Formula, Symmetry, Case, Method, Remark, Result
outward diffusion of B at the ferromagnetic Co(0001) surface, -, "B coverage 2.1 nm⁻², lowest-energy subsurface site (depth ≤ 2.15 Å) → lowest-energy adsorption site", rev-vdW-DF2 + harmonic transition-state theory, not checked against measurements, common logarithm of the first-order rate constant (s⁻¹) at 200 °C -3.8; common logarithm of the first-order rate constant (s⁻¹) at 300 °C -0.9; common logarithm of the first-order rate constant (s⁻¹) at 400 °C 1.2
clean NiAl(110), -, "O atom (bonded to 2 Al and Ni of the surface) of reacted CO2 (split into O (on Al and Ni) and CO (on Ni)), surface coverage 1.08 nm⁻²", PBEsol ΔSCF on r2SCAN+rVV10 geometries, not checked against measurements; other products may be lower, "O 1s BE shift (after adding the work function of the surface without adsorbates, reference: O attached to C in CO2 vapor) -6.65 eV"
bare Si(100) in the p(2×2) buckled-dimer reconstruction, -, "S atom (in FS; bonded to F, and to Si of the surface) of reacted SF4 (split into FS (on Si) and 3 × F (on Si)), surface coverage 0.85 nm⁻²", r2SCAN+rVV10, other products may be lower, "bond distance R(S–F) 1.64 angstrom; r(S_ads–Si_surf) 2.13 angstrom; height along the surface normal, measured from the adsorbate-free slab's topmost heavy atom 1.5 angstrom"
Al2O3 in the amorphous state, -, "reaction Al-O + H2 → Al-H + H-O of one molecule with one Al-O bond, one typical bond, r = 1.83 Å, θ(Al–O–Al) = 98°/107° to it, nearest neighbors of attacked Al: 5 O, of leaving O: 3 Al", PBE0-D3(BJ) on r2SCAN+rVV10 geometries, the same calculation in r2SCAN+rVV10 missed its lab check on reaction energies; a learned potential made the glass; other bonds change too; the search is unsure in glasses with a metal, reaction energy relative to the gas-phase molecule and the pristine glass (negative = exothermic) 1.44 eV
Cu monovacancy on the mixed Al–Cu termination of C2/m CuAl(20-1), -, "lowest-energy p(1×1) displacement pattern found for the top atoms, Miller indices for β = 125°", PBEsol, the same calculation in r2SCAN missed its lab check on pure metals' adatoms; this form of the face wouldn't be stable in equilibrium, E_m (∥ [0-10]) 0.81 eV
loss of CO from RhI(CO)3 to give RhI(CO)2 in the gas phase, -, -, r2SCAN-D4//ωB97X-D3(BJ), not checked against measurements, bond dissociation energy at 0 K 1.54 eV
reactant complex of the gas-phase abstraction Pt(MeCp)(CH3)3 + H → Pt(cyclo[C(CH2)CHCHCHCH])(CH3)3 + H2, -, doublet state, ωB97X-D3(BJ), -, scissile C–H bond distance 1.10 angstrom; Mayer bond order of the C–H bond broken in the reaction 0.95; H–H distance (bond formed in the reaction) 3.26 angstrom; Mayer bond index for the H-H bond formed by the reaction 0.00
gaseous InCl2(OPh)⁻, -, "doublet, anion of: dichloro(phenoxo)indium", ωB97X-D3(BJ), -, shortest central atom–ligand distance d(In–Cl) 2.416 angstrom; longest center-to-ligand In–Cl distance 2.434 angstrom; r(In-O) 2.089 angstrom; Cl–In–Cl angle 108 °; smallest Cl–In–O bond angle 102 °; maximum bond angle θ(Cl-In-O) 108 °
niobium diboride, P6/mmm, "Cu diffusing by the vacancy mechanism, on the Nb sublattice, in a pair with one Nb vacancy", HSE06 on r2SCAN geometries, not checked against measurements; a hybrid on so coarse a k-mesh is unreliable in a metal; activation energies built on it missed their lab check, "migration energy in the (001) plane 5.26 eV; highest saddle-point energy for solute jumps, relative to the most stable solute–vacancy pair 5.26 eV"
Ga-As bond breaking by OH⁻(aq) in GaAs modeled as a GaCl2(H2O)-AsH2 cluster, -, "hydrolytic pathway, 1 M etchant, 3 added explicit waters", LC-ωPBE-D3(BJ)/SMD//B3LYP-D4, "this method missed its lab check; the metal has fewer neighbors than in many solids, so may react far more easily than its film; the metal may hold too few waters; ωB97M-V's barriers on metals are below measured ones", activation free energy at 25 °C (largest rise from the reactants or any earlier minimum) 110.7 kJ mol⁻¹; log10(k_Eyring/s⁻¹) per bond at 25 °C with 1 mol/L etchant -6.6
Σ87 (11 -7 2)[11-2] symmetric tilt grain boundary in bcc W, -, -, r2SCAN, not checked against measurements, "work of separation, W_sep 4.92 J m-2"
"manganese-doped Hf0.5Zr0.5O2 in the polar Pca2_1 phase, Mn on 3.12% of cation sites with compensating V_O on 1.56% of O sites", -, "zero stress, single Zr16Hf15MnO63 SQS, single domain, axis 1 ∥ long axis, axis 3 ∥ P (fluorite reference)", PBEsol, not checked against measurements, elastic stiffness constant C11 361 GPa; elastic stiffness constant C22 370 GPa; elastic stiffness constant C33 369 GPa; elastic stiffness constant C23 125 GPa; elastic stiffness constant C13 113 GPa; elastic stiffness constant C12 142 GPa
freestanding (101)-oriented tetragonal ZrO2 (P42/nmc) thin film with a thickness of 6 cation layers, -, "hkl relative to a 3.6 Å × 3.6 Å × 5.2 Å cell, unpassivated", r2SCAN+rVV10, this method missed its lab check, percent change in the distance between cation planes 1 and 2 with respect to the bulk (counting inward from each surface and averaging the two) -1.8 %; percent change in the distance between cation planes 2 and 3 with respect to the bulk (counting inward from each surface and averaging the two) -0.3 %; percent change in the distance between cation planes 3 and 4 with respect to the bulk (counting inward from each surface and averaging the two) -0.2 %
alpha-silicon nitride, -, "substitutional Hf impurity at the Si site, at the 6c position, 4 × N at ⟨d⟩ = 1.74 Å", r2SCAN with HSE06 band edges, "spin-orbit coupling matters here, and is left out; less sure for a partly filled d or f shell; the host's gap may be too narrow", ε(-1/0) − E_v 5.31 eV; E_c − ε(-1/0) 0.83 eV
gas-phase dissociation ZnCl(NEtMe)⁺ → ZnCl⁺ + NEtMe, -, -, ωB97M-V//ωB97X-D3(BJ), not checked against measurements, energy change on dissociation at 0 K 3.97 eV
gas-phase reaction W((CH3)3CN)2(N(CH3)2)2 → W((CH3)3CN)2(CH3NCH2) + HN(CH3)2, -, -, PBE0-D3(BJ), the same calculation in ωB97M-V missed its lab check on main-group barriers; the saddle lies below the separated products, "single-step activation enthalpy at 298 K 173.3 kJ mol⁻¹; ΔS‡(298 K, 1 bar), single step -15 J/(mol K)"
neutral H atom interacting with a neutral Zn atom in vacuum, -, "different orbitals for different spins, lowest state found", scalar-relativistic r2SCAN, -, net number of unpaired electrons at 0.05 Å 1; net number of unpaired electrons at 0.07 Å 1; net number of unpaired electrons at 0.1 Å 1; net number of unpaired electrons at 0.125 Å 1; net number of unpaired electrons at 0.15 Å 1; net number of unpaired electrons at 0.2 Å 1
gaseous Ru(iPrCp)2⁺, -, "doublet, cation of: bis(isopropylcyclopentadienyl)ruthenium", ωB97X-D3(BJ), -, zero-point energy correction 9.303 eV
S substituting for Si at the coincidence interface of Si-terminated CoSi2(111) with Ru(0001), -, "one solute atom per 0.86 nm², matched at 7:13 surface cells, rotated by 5.2°, Ru strained by 2% and 2%", RPBE, "the same calculation in r2SCAN missed its lab check; an idealized interface, with no sites tried inside the Ru; the conductor would break within itself first", "solute-induced change in the work of separation per solute atom in the Rice-Wang model, solute on the CoSi2 side after fracture (negative = embrittling) -1.42 eV"
Cu, Fm-3m, "free-standing 0.92 nm diameter [100] nanowire, 21 atoms per repeat", PBEsol on rescaled r2SCAN geometries, -, Fermi-level DOS per atom 0.424 states/(eV atom)
bare monoclinic HfO2(-111), -, "one impact of a neutral 25 eV Cl atom, incident along the normal, aimed at a point 0.1 Å from the highest Hf atom, on a line that passes 1.69 Å from O at the top and 0.10 Å from Hf 0.9 Å below the top, slab at 0 K, depths below the host's highest atom, negative above it", r2SCAN molecular dynamics, "one trajectory, not a mean", instantaneous slab kinetic energy (t = 33.9 fs) 11.85 eV; instantaneous slab kinetic energy (t = 42.1 fs) 11.64 eV; instantaneous slab kinetic energy (t = 50.1 fs) 10.15 eV; instantaneous slab kinetic energy (t = 58.3 fs) 9.21 eV; instantaneous slab kinetic energy (t = 98.8 fs) 4.95 eV; instantaneous slab kinetic energy (t = 139 fs) 4.45 eV
the gas-phase reaction Ti(CH2SiMe3)(NMe2)3 → Ti(NMe2)3 + CH2SiMe3, -, -, PBE0-D3(BJ), -, "r(Ti-C), leaving ligand, reactant geometry 2.110 angstrom; total Mayer-Wiberg bond order to the leaving ligand 0.74; inverse compliance constant of the breaking bond 167 N/m; Bader fragment charge of the leaving ligand before dissociation -0.56 e; bond snapping energy (electronic, unrelaxed fragments) 350 kJ mol⁻¹"
PbSe, Fm-3m, slip by 1/2[1-10] on (111), r2SCAN, "not checked against measurements; the crystal is soft or unstable, so it depends on the cell's height", "unstable stacking-fault energy, relaxed only along the normal 476 mJ/m²; u_max/u_slip on the γ-line, with relaxation only perpendicular to the slip plane 0.5; τ_max (relaxed only along the normal) 3.69 GPa"
amorphous In-Ga-Zn oxide (In:Ga:Zn = 10:1:1), -, "O atom (bonded to 3 In; 3.37 Å from the defect) at an O vacancy (charge 0; the missing O was bonded to 4 In; nearest metals In at 2.0 Å, In at 2.0 Å, In at 2.5 Å, In at 3.0 Å and Zn at 3.4 Å)", LAK on r2SCAN geometries, such values missed their lab check; a learned potential made the glass; it may ionize in a larger cell, NQCC C_Q for ¹⁷O 4.44 MHz
gas-phase dissociative electron attachment e⁻ + SiEtF2 → SiEtF + F⁻, -, -, PBE0-D3(BJ)//ωB97X-D3(BJ), not checked against measurements, thermodynamic threshold energy at 0 K 2.01 eV
beta-gallium(III) oxide, C2/m, "complex formed by a H interstitial defect and a substitutional Fe impurity at the Ga site, charge +1, spin 5/2, on the Ga site with 6 O at a mean 2.00 Å, about Cs symmetry, nucleus: H with 1 O at 1.05 Å, part of the defect, 2.49 Å from the atom with the most spin", PBEsol on HSE06 geometries, -, ¹H isotropic hyperfine coupling constant -0.12 MHz; electron–nuclear dipolar coupling A_dip of ¹H (A∥ = A_iso + 2A_dip) 4.34 MHz; spin-up minus spin-down electron count in the atom's Voronoi cell 0.004 electrons
parallel-stacked bilayer WS2 in AbA AbA registry, -, "stacking sequence read from the bottom up, capital letters denote anions", rev-vdW-DF2, not checked against measurements; sensitive to the choice of valence shells, energy difference ΔE with respect to the AbA BcB stacking order 68.29 meV per unit cell; vertical separation between the closest atomic planes of neighboring layers 3.645 angstrom
gas-phase ion-pair formation e⁻ + norbornadiene → C7H7⁺ (SMILES C1=CC2C=C[C]1C2) + H⁻ + e⁻, -, "parent molecule: bicyclo[2.2.1]hepta-2,5-diene", B2GP-PLYP-D3(BJ)//ωB97X-D3(BJ), not checked against measurements, thermodynamic threshold energy at 0 K 11.34 eV
Si2Cl6_ad → 2 SiCl3_ad on Ni/Si-terminated NiSi(111), -, -, r2SCAN+rVV10//rev-vdW-DF2, not checked against measurements, "surface reaction energy ΔE, each adsorbate in its own cell -1.95 eV"
wurtzite Al0.67Sc0.33N in which Be replaces 6.25% of the cations and 2.08% of the N sites are left vacant for charge compensation, -, "0 GPa, one Al29Sc16Be3N47 quasirandom supercell, spatially uniform +P to −P switching through P6_3/mmc", LDA, the same calculation in r2SCAN+rVV10 missed its lab check; real films switch at far lower fields, "forward intrinsic coercive field (maximum-slope estimate from the switching path) 9.2 MV/cm; ideal coercive field from the steepest point of the switching energy profile, backward 6.5 MV/cm"
SiH2I2 adsorbed on Si-terminated MnP-type RhSi(011) (axes b < a < c), -, -, detailed balance with unit sticking on r2SCAN+rVV10//rev-vdW-DF2, "the same calculation in rev-vdW-DF2 missed its lab check on binding energies; some starts fell apart, so it may be short-lived", log10 of the thermal desorption rate constant k_des in s⁻¹ at 200 °C 8.4; log10 of the thermal desorption rate constant k_des in s⁻¹ at 300 °C 9.8; log10 of the thermal desorption rate constant k_des in s⁻¹ at 400 °C 10.8
reaction RhCp(CO)2* → Rh(cyclo[CCHCHCHCH])(CO)2* + H* on Rh(111) precovered with 3.8 NH per nm², -, surface cell area 1.57 nm², harmonic transition-state theory on rev-vdW-DF2, "this method missed its lab check on clean surfaces' barriers; may be too fast, as any rise to the separated fragments isn't counted", "log10(k_f/s⁻¹) at 200 °C 7.0; log10(k_f/s⁻¹) at 300 °C 8.0; log10(k_f/s⁻¹) at 400 °C 8.7; log10 of the probability of reaction per impinging gas molecule at 300 °C, provided the layer does not block it 0.0"